Relaxed structures from a DFT study of interstitial Si at the Si core of the basal 90° Shockley partial in SiC (P63mc)

They can include metastable forms and reference structures, such as a clean host or a free molecule. Learned potentials proposed many of the starting structures, and made any amorphous part.

The defect in the dipole's cell (C448Si449, charge +2), relaxed in r2SCAN:
897
Lattice="19.5304 -20.1947 -1.4829 17.7455 20.1947 1.5496 0 0 12.3107" pbc="T T T"
C 7.016 -2.98 -0.084
C 28.153 -2.648 -0.083
Si 5.341 -2.253 -0.101
C 19.106 -17.969 -0.018
Si 20.908 -17.344 -0.025
C 20.984 -15.45 -0.004
C 15.683 -15.426 0.006
Si 17.463 -14.8 0.005
Si 22.779 -14.827 -0.002
C 17.496 -12.909 0.02
C 22.813 -12.921 0.02
Si 15.734 -12.276 0.024
Si 21.04 -12.287 0.021
Si 26.388 -12.319 0.039
C 10.427 -10.421 0.03
C 15.732 -10.399 0.038
C 21.048 -10.391 0.036
C 26.396 -10.397 0.042
Si 13.96 -9.779 0.038
Si 19.267 -9.761 0.039
Si 24.615 -9.752 0.04
C 8.647 -7.954 0.006
C 29.98 -7.84 0.033
Si 10.418 -7.356 0.039
Si 26.391 -7.187 0.048
C 31.823 -5.323 0.024
Si 6.938 -4.853 -0.032
Si 28.172 -4.61 -0.003
C 33.767 -2.812 -0.002
Si 32.024 -2.146 -0.027
C 13.937 -7.902 0.052
C 19.243 -7.865 0.054
C 24.609 -7.831 0.051
Si 15.691 -7.259 0.058
Si 21.011 -7.234 0.055
C 10.411 -5.509 0.061
C 15.638 -5.376 0.079
C 20.953 -5.341 0.069
C 26.371 -5.256 0.056
Si 12.136 -4.819 0.082
Si 17.383 -4.727 0.078
Si 22.715 -4.698 0.065
C 12.082 -2.934 0.127
C 17.268 -2.834 0.096
C 22.576 -2.803 0.07
Si 15.472 -2.218 0.112
Si 20.755 -2.185 0.081
Si 26.168 -2.095 0.071
C 15.249 -0.333 0.138
C 20.543 -0.302 0.093
Si 18.744 0.326 0.1
Si 23.977 0.37 0.12
Si 10.319 -2.407 0.153
C 25.753 -0.252 0.159
Si 13.421 0.279 0.189
C 9.896 -0.574 0.449
C 8.311 -0.558 1.1
Si 29.394 -2.041 1.175
C 29.526 -0.206 1.157
Si 7.893 -2.391 1.441
C 2.94 -0.318 1.421
Si 4.768 0.293 1.369
C 4.942 2.185 1.433
Si 6.781 2.768 1.438
Si 18.254 -17.329 1.524
C 23.658 -15.47 1.532
C 18.328 -15.44 1.54
Si 14.831 -14.778 1.549
Si 20.114 -14.81 1.538
Si 7.767 -7.35 1.538
C 7.781 -5.496 1.521
C 29.104 -5.27 1.536
C 4.445 -2.876 1.45
C 31.074 -2.773 1.522
Si 2.725 -2.213 1.456
Si 34.692 -2.184 1.54
C 34.88 -0.29 1.518
Si 36.695 0.336 1.519
Si 31.346 0.415 1.496
C 31.563 2.283 1.543
Si 33.356 2.886 1.542
C 6.821 4.677 1.492
C 8.635 7.219 1.549
C 12.209 9.774 1.544
Si 10.433 10.423 1.532
Si 15.778 10.404 1.547
C 15.804 12.308 1.53
C 21.102 12.283 1.534
Si 17.591 12.93 1.528
Si 22.874 12.887 1.535
Si 12.251 12.961 1.521
C 17.653 14.824 1.51
C 22.912 14.763 1.513
Si 14.117 15.479 1.504
Si 19.446 15.451 1.504
C 19.566 17.349 1.476
Si 17.829 17.996 1.482
C 14.852 -12.899 1.561
C 20.15 -12.912 1.557
C 25.487 -12.945 1.572
Si 13.089 -12.272 1.562
Si 18.382 -12.281 1.56
Si 23.711 -12.297 1.563
C 13.085 -10.409 1.573
C 18.385 -10.394 1.575
C 23.721 -10.39 1.576
Si 11.311 -9.806 1.57
Si 16.61 -9.765 1.579
Si 21.936 -9.758 1.578
Si 27.288 -9.758 1.583
C 11.3 -7.947 1.578
C 16.582 -7.876 1.595
C 21.918 -7.853 1.591
C 27.293 -7.823 1.585
Si 13.05 -7.297 1.593
Si 18.344 -7.243 1.596
Si 23.692 -7.217 1.59
Si 29.087 -7.209 1.564
C 13.015 -5.425 1.616
C 18.286 -5.355 1.614
C 23.644 -5.315 1.604
Si 9.542 -4.917 1.601
Si 14.746 -4.752 1.622
Si 20.04 -4.714 1.613
Si 25.411 -4.655 1.596
Si 30.943 -4.685 1.558
C 19.919 -2.819 1.629
C 25.25 -2.752 1.597
Si 18.108 -2.199 1.637
Si 23.398 -2.154 1.607
C 17.909 -0.314 1.649
C 23.146 -0.275 1.645
Si 21.364 0.345 1.634
C 10.508 2.085 1.644
C 15.93 2.203 1.638
C 21.226 2.235 1.619
C 26.455 2.292 1.618
Si 12.3 2.768 1.64
Si 17.689 2.84 1.624
Si 22.956 2.895 1.611
Si 28.175 2.95 1.567
C 12.235 4.672 1.597
C 17.609 4.728 1.6
C 22.909 4.77 1.594
C 28.181 4.814 1.574
Si 8.627 5.285 1.556
Si 14.018 5.33 1.595
Si 19.371 5.369 1.595
Si 24.653 5.432 1.589
Si 29.943 5.436 1.564
C 13.991 7.238 1.572
C 19.337 7.259 1.576
C 24.639 7.298 1.578
C 29.949 7.305 1.574
Si 12.204 7.858 1.563
Si 17.556 7.88 1.572
Si 22.864 7.897 1.575
Si 28.178 7.919 1.575
C 17.551 9.771 1.553
C 22.856 9.766 1.561
Si 21.089 10.398 1.554
Si 26.396 10.38 1.568
C 9.559 -3.088 1.664
C 14.646 -2.859 1.651
Si 12.863 -2.26 1.674
Si 16.094 0.31 1.669
Si 26.541 0.406 1.687
C 12.574 -0.377 1.756
Si 10.703 0.185 1.888
C 28.3 -0.358 2.081
Si 7.496 0.207 2.747
C 5.625 -0.359 2.879
Si 6.938 -4.852 3.045
C 7.015 -2.98 2.993
Si 5.34 -2.253 2.976
C 32.216 -0.252 3.032
Si 2.085 0.323 2.968
Si 34.048 0.356 3.05
C 7.687 2.106 2.967
C 2.246 2.214 2.99
Si 4.062 2.827 2.98
Si 5.932 5.331 3.032
C 14.984 14.842 3.048
C 20.295 14.807 3.047
Si 22.077 15.422 3.042
Si 16.792 15.464 3.045
C 16.909 17.364 3.024
C 19.111 -17.967 3.059
Si 20.912 -17.343 3.052
C 15.695 -15.417 3.086
C 20.986 -15.449 3.073
Si 17.471 -14.794 3.083
Si 22.78 -14.826 3.076
C 17.499 -12.905 3.098
C 22.814 -12.92 3.098
Si 15.735 -12.275 3.1
Si 21.041 -12.286 3.099
Si 26.388 -12.319 3.118
C 10.426 -10.417 3.106
C 15.732 -10.398 3.115
C 21.048 -10.391 3.114
C 26.396 -10.396 3.121
Si 13.96 -9.778 3.115
Si 19.268 -9.76 3.117
Si 24.613 -9.756 3.118
C 8.647 -7.952 3.084
C 13.937 -7.902 3.13
C 19.243 -7.864 3.133
C 24.604 -7.836 3.128
C 29.977 -7.83 3.116
Si 10.418 -7.356 3.116
Si 15.69 -7.258 3.136
Si 21.012 -7.233 3.133
Si 26.384 -7.204 3.126
C 10.411 -5.508 3.138
C 20.956 -5.339 3.149
C 26.357 -5.267 3.13
C 31.822 -5.316 3.104
Si 28.173 -4.734 3.065
C 33.755 -2.807 3.084
Si 28.103 -2.256 3.061
Si 32.002 -2.141 3.087
C 34.205 2.243 3.076
Si 9.544 2.691 3.135
Si 30.764 2.932 3.104
Si 25.553 2.96 3.137
C 9.527 4.627 3.114
C 14.932 4.71 3.14
C 20.269 4.741 3.138
C 25.542 4.819 3.119
C 30.803 4.801 3.106
Si 11.319 5.294 3.127
Si 16.704 5.354 3.135
Si 22.02 5.389 3.133
Si 27.296 5.458 3.104
C 11.31 7.219 3.104
C 16.669 7.253 3.114
C 21.992 7.27 3.117
C 27.294 7.316 3.11
Si 9.53 7.859 3.088
Si 14.883 7.87 3.108
Si 20.215 7.886 3.113
Si 25.517 7.912 3.113
C 9.536 9.786 3.074
C 14.883 9.772 3.089
C 20.207 9.768 3.095
C 25.511 9.77 3.107
Si 13.107 10.41 3.081
Si 18.439 10.403 3.089
Si 23.737 10.386 3.098
C 13.131 12.327 3.065
C 18.461 12.299 3.07
C 23.74 12.258 3.079
Si 14.928 12.941 3.064
Si 20.239 12.918 3.068
C 15.638 -5.376 3.157
Si 12.136 -4.818 3.159
Si 17.382 -4.727 3.157
Si 22.718 -4.695 3.151
C 12.082 -2.934 3.204
C 17.267 -2.835 3.176
C 22.594 -2.794 3.175
Si 10.319 -2.407 3.231
Si 15.471 -2.218 3.191
Si 20.762 -2.183 3.173
Si 25.867 -1.998 3.19
C 15.248 -0.333 3.218
C 20.56 -0.298 3.19
C 25.675 -0.157 3.214
Si 18.75 0.327 3.188
Si 23.932 0.42 3.181
C 13.24 2.171 3.191
C 18.593 2.218 3.167
C 23.83 2.291 3.152
C 28.994 2.357 3.151
Si 15.012 2.818 3.173
Si 20.34 2.858 3.159
Si 13.421 0.279 3.268
C 9.896 -0.574 3.526
Si 28.657 0.59 3.598
C 8.31 -0.558 4.178
Si 4.767 0.294 4.446
C 4.445 -2.875 4.527
Si 7.893 -2.391 4.519
Si 2.725 -2.213 4.533
C 2.939 -0.317 4.497
C 4.942 2.185 4.51
Si 6.781 2.767 4.515
C 18.017 19.893 4.536
Si 18.268 -17.325 4.605
C 23.659 -15.469 4.611
C 18.335 -15.437 4.618
Si 14.839 -14.77 4.627
Si 20.118 -14.808 4.617
C 14.853 -12.894 4.639
C 20.151 -12.91 4.635
Si 13.09 -12.265 4.642
Si 18.384 -12.279 4.639
Si 23.712 -12.296 4.642
Si 11.31 -9.804 4.648
Si 7.766 -7.349 4.616
C 7.78 -5.495 4.599
C 29.105 -5.231 4.641
Si 30.954 -4.668 4.647
Si 34.701 -2.185 4.621
C 34.895 -0.289 4.592
Si 36.704 0.337 4.593
Si 31.554 0.42 4.624
C 31.616 2.292 4.636
Si 33.391 2.901 4.625
C 6.821 4.677 4.57
Si 8.627 5.285 4.634
Si 29.945 5.46 4.641
C 8.635 7.219 4.627
C 13.991 7.239 4.65
Si 12.204 7.86 4.641
Si 17.556 7.88 4.65
C 12.207 9.776 4.622
C 17.551 9.771 4.631
C 22.856 9.766 4.639
Si 10.432 10.427 4.612
Si 15.778 10.405 4.624
Si 21.089 10.398 4.631
Si 26.395 10.382 4.645
C 15.804 12.309 4.606
C 21.102 12.283 4.611
Si 17.591 12.93 4.605
Si 22.873 12.888 4.612
Si 12.25 12.965 4.601
C 17.652 14.824 4.586
C 22.912 14.763 4.59
Si 14.116 15.484 4.585
Si 19.445 15.452 4.581
C 19.566 17.349 4.552
Si 17.829 17.996 4.557
C 25.487 -12.944 4.65
C 13.085 -10.405 4.651
C 18.385 -10.393 4.654
C 23.722 -10.388 4.656
Si 16.61 -9.764 4.656
Si 21.937 -9.756 4.656
Si 27.29 -9.755 4.663
C 11.299 -7.945 4.656
C 16.582 -7.876 4.672
C 21.921 -7.85 4.67
C 27.296 -7.817 4.663
Si 13.05 -7.297 4.67
Si 18.344 -7.243 4.675
Si 23.696 -7.213 4.671
Si 29.086 -7.195 4.656
C 13.015 -5.425 4.694
C 18.286 -5.356 4.692
C 23.653 -5.31 4.683
Si 9.542 -4.917 4.678
Si 14.746 -4.752 4.7
Si 20.04 -4.714 4.693
Si 25.423 -4.645 4.691
C 9.558 -3.088 4.741
C 14.645 -2.86 4.728
C 19.917 -2.82 4.712
C 31.1 -2.767 4.663
Si 18.107 -2.2 4.716
Si 23.416 -2.15 4.742
C 17.909 -0.315 4.73
C 29.821 -0.161 4.747
Si 16.094 0.31 4.748
Si 21.396 0.349 4.736
Si 26.574 0.593 4.682
C 10.508 2.085 4.721
C 15.931 2.203 4.717
C 21.238 2.236 4.703
C 26.393 2.434 4.7
Si 12.3 2.768 4.718
Si 17.69 2.84 4.704
Si 22.967 2.897 4.698
Si 28.127 3.062 4.654
C 12.235 4.672 4.675
C 17.61 4.728 4.678
C 22.914 4.77 4.678
C 28.172 4.885 4.657
Si 14.017 5.33 4.673
Si 19.372 5.369 4.674
Si 24.658 5.432 4.666
C 19.337 7.26 4.655
C 24.643 7.298 4.654
C 29.952 7.32 4.652
Si 22.866 7.897 4.653
Si 28.176 7.925 4.651
C 25.265 -2.738 4.764
Si 12.862 -2.26 4.752
Si 29.404 -1.99 4.84
C 12.572 -0.377 4.834
C 23.213 -0.264 4.755
Si 10.702 0.185 4.965
Si 7.495 0.207 5.825
C 5.624 -0.359 5.957
Si 2.087 0.323 6.046
C 7.686 2.106 6.045
C 19.119 -17.967 6.141
Si 20.916 -17.342 6.132
Si 6.938 -4.852 6.123
C 7.015 -2.979 6.071
Si 5.34 -2.253 6.054
C 2.248 2.215 6.068
Si 4.063 2.827 6.058
Si 5.932 5.332 6.11
C 13.131 12.327 6.143
C 18.461 12.299 6.147
Si 14.928 12.94 6.141
Si 20.238 12.918 6.146
C 14.987 14.84 6.125
C 20.295 14.807 6.124
Si 22.077 15.423 6.12
Si 16.794 15.463 6.122
C 16.915 17.363 6.101
C 15.693 -15.421 6.161
C 20.988 -15.448 6.152
Si 17.471 -14.796 6.16
Si 22.781 -14.825 6.154
C 17.499 -12.906 6.175
C 22.814 -12.919 6.176
Si 15.736 -12.272 6.18
Si 21.042 -12.285 6.177
Si 26.388 -12.317 6.196
C 10.426 -10.411 6.186
C 15.733 -10.396 6.192
C 21.049 -10.389 6.193
C 26.398 -10.395 6.198
Si 13.96 -9.776 6.194
Si 19.268 -9.759 6.195
Si 24.617 -9.749 6.196
C 8.646 -7.951 6.162
C 13.936 -7.901 6.208
C 19.244 -7.863 6.211
C 24.615 -7.825 6.205
C 29.978 -7.828 6.197
Si 10.418 -7.356 6.194
Si 15.69 -7.258 6.214
Si 21.014 -7.232 6.212
Si 26.398 -7.179 6.205
C 10.411 -5.508 6.216
C 15.637 -5.376 6.234
C 20.958 -5.34 6.227
C 31.828 -5.323 6.186
C 26.389 -5.242 6.209
Si 12.136 -4.819 6.237
Si 17.382 -4.728 6.235
Si 22.72 -4.694 6.23
Si 28.195 -4.587 6.191
C 33.793 -2.822 6.177
C 28.218 -2.62 6.224
Si 32.057 -2.157 6.187
Si 26.264 -2.067 6.247
C 32.337 -0.265 6.151
Si 34.11 0.353 6.154
Si 29.137 0.62 6.183
C 18.597 2.218 6.245
C 34.229 2.244 6.159
C 23.862 2.275 6.241
C 28.975 2.409 6.194
Si 9.544 2.692 6.213
Si 20.344 2.858 6.239
Si 25.551 2.996 6.245
Si 30.796 2.966 6.172
C 9.527 4.627 6.191
C 14.932 4.711 6.217
C 20.271 4.741 6.217
C 25.539 4.846 6.217
C 30.804 4.82 6.18
Si 11.319 5.295 6.204
Si 16.704 5.355 6.212
Si 22.022 5.39 6.214
Si 27.288 5.49 6.195
C 11.309 7.22 6.182
C 16.669 7.253 6.191
C 21.994 7.271 6.196
C 27.291 7.339 6.192
Si 9.53 7.86 6.166
Si 14.883 7.871 6.186
Si 20.216 7.887 6.191
Si 25.513 7.92 6.193
C 9.536 9.788 6.152
C 14.883 9.772 6.166
C 20.207 9.769 6.173
C 25.508 9.775 6.185
Si 13.108 10.411 6.159
Si 18.439 10.404 6.166
Si 23.735 10.389 6.175
C 23.739 12.26 6.157
C 12.081 -2.934 6.282
C 17.265 -2.836 6.254
C 22.582 -2.798 6.265
Si 10.319 -2.407 6.308
Si 15.47 -2.218 6.269
Si 20.761 -2.187 6.257
C 15.246 -0.334 6.295
C 20.565 -0.302 6.266
C 26.034 -0.178 6.318
Si 13.419 0.279 6.345
Si 18.754 0.326 6.265
Si 24.088 0.403 6.278
C 13.24 2.171 6.269
Si 15.012 2.819 6.251
C 9.895 -0.574 6.604
C 8.31 -0.558 7.256
Si 4.767 0.294 7.525
C 4.446 -2.875 7.606
Si 7.892 -2.391 7.597
Si 2.726 -2.213 7.612
C 2.938 -0.317 7.577
C 29.716 -0.216 7.635
C 4.942 2.185 7.589
Si 6.781 2.768 7.593
C 6.821 4.677 7.647
C 19.568 17.349 7.63
Si 17.832 17.995 7.636
C 18.02 19.893 7.615
Si 18.261 -17.328 7.682
C 23.659 -15.469 7.689
C 18.332 -15.439 7.696
Si 14.837 -14.769 7.703
Si 20.116 -14.809 7.695
C 14.856 -12.892 7.716
C 20.15 -12.911 7.712
C 25.488 -12.944 7.728
Si 13.091 -12.265 7.72
Si 18.383 -12.28 7.717
Si 23.712 -12.295 7.719
C 13.085 -10.405 7.73
C 18.385 -10.393 7.731
C 23.723 -10.387 7.732
Si 11.31 -9.804 7.728
Si 16.61 -9.764 7.735
Si 21.939 -9.754 7.734
Si 27.291 -9.751 7.739
C 11.299 -7.945 7.735
C 21.926 -7.847 7.747
C 27.298 -7.816 7.74
Si 7.766 -7.349 7.694
Si 13.049 -7.297 7.749
Si 23.703 -7.208 7.747
Si 29.086 -7.183 7.736
C 7.78 -5.495 7.677
C 29.107 -5.246 7.722
Si 30.945 -4.674 7.723
C 31.035 -2.765 7.71
Si 34.716 -2.189 7.708
Si 29.242 -2.084 7.723
C 34.929 -0.293 7.691
Si 36.72 0.336 7.683
Si 31.517 0.39 7.671
C 31.601 2.278 7.698
Si 33.386 2.892 7.699
Si 28.142 3.061 7.748
C 28.171 4.89 7.724
Si 8.627 5.285 7.712
Si 29.944 5.467 7.724
C 8.635 7.22 7.704
C 13.99 7.24 7.727
C 19.337 7.26 7.732
C 24.639 7.308 7.736
C 29.951 7.326 7.729
Si 12.203 7.86 7.719
Si 17.556 7.88 7.727
Si 22.864 7.901 7.733
Si 28.176 7.933 7.732
C 12.208 9.777 7.7
C 17.551 9.771 7.708
C 22.855 9.769 7.717
Si 10.432 10.429 7.691
Si 15.778 10.405 7.702
Si 21.088 10.399 7.709
Si 26.394 10.384 7.724
C 15.804 12.308 7.683
C 21.101 12.284 7.689
Si 17.591 12.929 7.682
Si 22.873 12.889 7.69
Si 12.252 12.965 7.681
C 17.653 14.823 7.664
C 22.912 14.764 7.667
Si 14.126 15.475 7.667
Si 19.446 15.451 7.659
C 16.582 -7.876 7.75
Si 18.344 -7.243 7.752
C 13.014 -5.425 7.772
C 18.285 -5.356 7.769
C 23.665 -5.302 7.758
Si 9.542 -4.917 7.756
Si 14.745 -4.752 7.778
Si 20.039 -4.715 7.769
Si 25.444 -4.639 7.755
C 9.558 -3.087 7.819
C 14.644 -2.86 7.806
C 19.912 -2.822 7.788
C 25.363 -2.727 7.772
Si 12.861 -2.26 7.83
Si 18.105 -2.202 7.794
Si 23.481 -2.154 7.782
C 17.907 -0.316 7.803
C 23.263 -0.272 7.801
Si 16.093 0.31 7.823
Si 21.422 0.345 7.791
C 10.507 2.085 7.799
C 15.931 2.203 7.793
C 21.244 2.232 7.777
C 26.421 2.407 7.786
Si 12.299 2.769 7.795
Si 17.691 2.84 7.78
Si 22.974 2.885 7.781
C 12.234 4.673 7.752
C 17.61 4.728 7.755
C 22.916 4.764 7.755
Si 14.017 5.331 7.75
Si 19.372 5.369 7.751
Si 24.653 5.444 7.753
C 12.571 -0.377 7.911
Si 10.701 0.185 8.043
Si 26.664 0.573 7.989
Si 7.496 0.207 8.903
C 5.624 -0.359 9.035
Si 28.845 0.58 9.03
C 7.016 -2.98 9.149
Si 5.34 -2.253 9.132
Si 2.09 0.323 9.13
C 7.686 2.106 9.123
C 2.248 2.215 9.149
Si 4.063 2.828 9.137
C 19.108 -17.968 9.219
Si 20.91 -17.343 9.21
C 15.689 -15.424 9.237
C 20.985 -15.45 9.23
Si 17.466 -14.798 9.238
Si 22.779 -14.826 9.232
C 8.647 -7.952 9.24
Si 6.938 -4.852 9.201
C 33.765 -2.817 9.243
C 28.174 -2.614 9.23
Si 32.008 -2.159 9.237
C 32.294 -0.271 9.206
Si 34.084 0.352 9.221
C 34.219 2.241 9.234
C 29.011 2.418 9.238
Si 30.775 2.959 9.241
Si 5.932 5.332 9.188
Si 9.53 7.861 9.243
C 9.536 9.788 9.23
C 14.883 9.771 9.244
Si 13.108 10.41 9.237
Si 18.439 10.403 9.245
C 13.133 12.325 9.222
C 18.461 12.299 9.225
C 23.739 12.26 9.235
Si 14.93 12.937 9.221
Si 20.238 12.918 9.224
C 14.991 14.834 9.207
C 20.296 14.807 9.202
Si 22.077 15.423 9.198
Si 16.798 15.461 9.202
C 16.927 17.358 9.186
C 17.497 -12.908 9.253
C 22.814 -12.92 9.253
Si 15.736 -12.274 9.257
Si 21.041 -12.285 9.254
Si 26.388 -12.317 9.273
C 10.426 -10.418 9.265
C 15.733 -10.397 9.271
C 21.049 -10.39 9.269
C 26.398 -10.395 9.275
Si 13.96 -9.778 9.273
Si 19.268 -9.76 9.273
Si 24.617 -9.749 9.274
C 13.936 -7.902 9.286
C 19.245 -7.863 9.287
C 24.613 -7.828 9.283
C 29.979 -7.834 9.272
Si 10.418 -7.356 9.273
Si 15.69 -7.259 9.292
Si 21.015 -7.231 9.288
Si 26.396 -7.183 9.281
C 10.411 -5.508 9.294
C 15.637 -5.377 9.312
C 20.961 -5.338 9.302
C 26.383 -5.255 9.286
C 31.826 -5.322 9.263
Si 12.136 -4.819 9.315
Si 17.381 -4.728 9.312
Si 22.727 -4.693 9.3
Si 28.183 -4.596 9.255
C 17.262 -2.836 9.33
C 22.611 -2.796 9.312
Si 15.468 -2.219 9.345
Si 20.775 -2.186 9.319
Si 26.217 -2.078 9.323
C 20.574 -0.302 9.324
Si 18.757 0.325 9.332
C 13.24 2.171 9.346
C 18.598 2.217 9.32
C 23.857 2.263 9.322
Si 9.544 2.692 9.291
Si 15.011 2.819 9.327
Si 20.345 2.855 9.314
Si 25.55 2.985 9.32
C 9.527 4.627 9.269
C 14.931 4.711 9.294
C 20.271 4.739 9.293
C 25.538 4.839 9.292
C 30.813 4.823 9.251
Si 11.319 5.295 9.282
Si 16.703 5.354 9.289
Si 22.023 5.387 9.291
Si 27.288 5.486 9.27
C 11.309 7.22 9.259
C 16.669 7.253 9.269
C 21.994 7.269 9.273
C 27.29 7.336 9.269
Si 14.883 7.871 9.263
Si 20.216 7.886 9.268
Si 25.514 7.92 9.274
C 20.208 9.768 9.251
C 25.508 9.775 9.264
Si 23.735 10.39 9.254
C 12.081 -2.934 9.36
Si 10.319 -2.407 9.386
C 15.245 -0.334 9.371
C 25.842 -0.221 9.448
Si 13.419 0.279 9.422
Si 24.039 0.376 9.373
C 9.896 -0.574 9.682
C 8.31 -0.558 10.333
C 29.644 -0.201 10.525
Si 4.768 0.293 10.604
C 4.446 -2.876 10.684
Si 7.893 -2.391 10.675
Si 2.727 -2.213 10.691
Si 29.219 -2.059 10.69
C 2.942 -0.318 10.657
Si 31.429 0.391 10.699
C 4.943 2.185 10.667
Si 6.782 2.768 10.671
C 6.821 4.677 10.725
C 17.655 14.822 10.744
C 22.912 14.763 10.746
Si 14.12 15.476 10.742
Si 19.448 15.451 10.738
C 19.572 17.348 10.71
Si 17.837 17.995 10.717
C 18.025 19.892 10.704
Si 18.249 -17.33 10.76
C 23.658 -15.47 10.766
C 18.327 -15.441 10.774
Si 14.832 -14.775 10.779
Si 20.112 -14.811 10.772
C 14.854 -12.897 10.793
C 20.149 -12.913 10.79
C 25.487 -12.945 10.805
Si 13.089 -12.273 10.798
Si 18.382 -12.282 10.794
Si 23.711 -12.296 10.797
C 13.085 -10.41 10.809
C 18.385 -10.395 10.809
C 23.722 -10.388 10.809
Si 11.311 -9.807 10.805
Si 16.61 -9.765 10.812
Si 21.938 -9.756 10.811
Si 27.29 -9.753 10.817
C 11.299 -7.947 10.812
C 16.583 -7.877 10.827
C 21.922 -7.851 10.824
C 27.295 -7.819 10.819
Si 7.767 -7.35 10.772
Si 13.05 -7.298 10.826
Si 18.344 -7.243 10.829
Si 23.698 -7.214 10.824
Si 29.084 -7.19 10.806
C 7.781 -5.495 10.754
C 13.015 -5.425 10.85
C 18.285 -5.356 10.845
C 23.654 -5.312 10.835
C 29.101 -5.253 10.789
Si 9.542 -4.917 10.834
Si 20.04 -4.715 10.843
Si 25.431 -4.657 10.828
Si 30.935 -4.673 10.794
C 25.33 -2.759 10.845
C 31.013 -2.761 10.777
Si 34.703 -2.186 10.773
C 34.89 -0.291 10.769
Si 36.701 0.336 10.761
C 31.591 2.275 10.764
C 26.421 2.391 10.849
Si 33.369 2.887 10.772
Si 28.152 3.046 10.784
C 12.235 4.672 10.83
C 17.609 4.727 10.831
C 22.915 4.763 10.834
C 28.173 4.879 10.794
Si 8.627 5.285 10.789
Si 14.017 5.33 10.828
Si 19.371 5.368 10.827
Si 24.657 5.43 10.833
Si 29.946 5.458 10.795
C 8.635 7.219 10.781
C 13.991 7.239 10.805
C 19.336 7.259 10.809
C 24.642 7.297 10.817
C 29.952 7.321 10.805
Si 12.204 7.859 10.796
Si 17.556 7.88 10.805
Si 22.866 7.897 10.81
Si 28.177 7.923 10.812
C 12.208 9.775 10.778
C 17.551 9.771 10.786
C 22.857 9.766 10.794
Si 10.432 10.428 10.768
Si 15.779 10.403 10.78
Si 21.089 10.398 10.787
Si 26.395 10.382 10.802
C 15.806 12.306 10.763
C 21.102 12.283 10.767
Si 17.592 12.928 10.761
Si 22.873 12.888 10.769
Si 12.25 12.964 10.758
Si 14.745 -4.752 10.855
C 9.559 -3.087 10.897
C 14.645 -2.86 10.884
C 19.915 -2.821 10.853
Si 12.862 -2.26 10.908
Si 18.107 -2.201 10.865
Si 23.455 -2.158 10.855
C 17.908 -0.315 10.874
C 23.186 -0.28 10.882
Si 16.094 0.31 10.897
Si 21.389 0.342 10.87
C 10.508 2.085 10.877
C 15.93 2.203 10.869
C 21.237 2.232 10.856
Si 12.3 2.768 10.873
Si 17.689 2.839 10.855
Si 22.971 2.883 10.856
C 12.573 -0.377 10.989
Si 26.592 0.544 11.032
Si 10.702 0.185 11.121
Si 28.819 0.577 11.941
Si 7.496 0.207 11.981
C 5.626 -0.359 12.113
Si 2.086 0.322 12.204
C 7.687 2.106 12.2
C 2.246 2.214 12.225
Si 4.062 2.827 12.214
C 32.202 -0.254 12.281
Si 34.03 0.357 12.297
C 34.199 2.241 12.313
C 29.003 2.392 12.287
Si 30.764 2.948 12.304
C 9.527 4.627 12.346
C 30.809 4.813 12.327
Si 5.932 5.332 12.265
C 11.309 7.219 12.337
C 16.67 7.252 12.346
C 21.991 7.271 12.349
Si 9.53 7.86 12.32
Si 14.884 7.87 12.341
Si 20.215 7.886 12.345
C 9.536 9.785 12.306
C 14.884 9.771 12.322
C 20.207 9.768 12.328
C 25.512 9.769 12.341
Si 13.108 10.409 12.314
Si 18.439 10.403 12.322
Si 23.738 10.386 12.331
C 13.133 12.324 12.298
C 18.461 12.299 12.303
C 23.74 12.258 12.312
Si 14.929 12.938 12.298
Si 20.239 12.918 12.302
C 14.988 14.837 12.283
C 20.296 14.806 12.281
Si 22.077 15.422 12.276
Si 16.795 15.462 12.278
C 16.917 17.362 12.257
C 13.24 2.171 12.424
C 18.59 2.217 12.397
C 23.855 2.26 12.4
Si 9.544 2.692 12.368
Si 15.012 2.818 12.405
Si 20.336 2.857 12.388
Si 25.568 2.949 12.396
C 14.932 4.71 12.372
C 20.267 4.741 12.369
C 25.546 4.811 12.376
Si 11.319 5.294 12.359
Si 16.704 5.354 12.367
Si 22.018 5.39 12.365
Si 27.3 5.452 12.353
C 27.294 7.312 12.352
Si 25.519 7.912 12.351
C 18.017 19.892 13.776
